formula; space group; system; functional; remark; result; measured
copper iron oxide Cu₅FeO₈; F4̄3m; (210) slab; r2SCAN+U+rVV10; -; surface energy 1.29 J m⁻²; -
F₆₄PbSi₁₅; P4̄3m; -; rev-vdW-DF2; -; "density 2.36 g/cm^3; decomposition energy (negative if stable) 14 meV/atom"; -
K4SrU3O12; Im-3m; -; r2SCAN; -; bulk modulus B 104 GPa; -
SrMg3Cd8Te12; P1; -; HSEsol; -; theoretical VBM–CBM gap 1.99 eV; -
Ag₂GeSSe₂; Cmc2₁; Pdᵢ; r2SCAN+rVV10, against HSE06's band edges; -; "position of the defect's donor level below E_CBM 0.82 eV; energy separation between the deepest defect level and the nearest band edge 0.25 eV"; -
Er₂S₂Te; Immm; -; r2SCAN+rVV10; -; ΔE_f -2.15 eV per atom; -
AsPSnZn; I2₁2₁2₁; Oᵢ; the study of a defect (r2SCAN, against HSE06's band edges); -; "E_form (mid-gap Fermi level, growth conditions favoring the defect) 1.47 eV; ΔE_f of the interstitial (E_F at mid-gap, μ of the pure element) -1.71 eV"; -
tetragonal tungsten bronze Ba₃O₁₅Ta₅; -; -; HSE06; -; cell volume per atom 13.8 A^3/atom; -
6H-CSi; -; Mn_Si; the study of a defect (r2SCAN, against HSE06's band edges); -; E_form (mid-gap Fermi level, growth conditions favoring the defect) 2.48 eV; -
ferroelectric LiTaO3; R3c; -; HSE06; -; theoretical direct band gap 5.46 eV; smallest direct gap = 4.9 eV (298 K)
NdCuAg; C2/m; neutral Cu vacancy, Cu-rich; r2SCAN; -; formation enthalpy 0.63 eV; -
strontium lead chloride SrPb₂Cl₆; Pnma; -; derived from HSE06, and from the study of self-trapping (r2SCAN, with the carrier's self-interaction removed), with any spin-orbit correction; -; theoretical electron polaron level relative to the valence band maximum, with any spin-orbit correction to E_g 1.79 eV; -
Mg₃Pd₄In₂ intermetallic; R3̄m; -; r2SCAN+rVV10; -; ΔE_f -0.61 eV per atom; -
As₁₂Be₈BiP₃Sn₈(110); C2; -; r2SCAN; may be polar; surface energy 0.82 J m⁻²; -
As₂Pt₄SbSr₂; I4̄m2; -; r2SCAN; -; bulk modulus B 102 GPa; -
grumiplucite (Bi2HgS4); C2/m; -; r2SCAN+rVV10; -; bulk modulus B 36 GPa; -